| Compound | Space group | Theory | Directional harmonic mean hole mass ⟨1/mh*⟩⁻¹ [mₑ] |
|---|---|---|---|
| CaMg2S3 | Immm | SCAN+rVV10 | 0.566 |
| GaCuZnBeS₄ | I4̄ | LDA+U | 0.430 |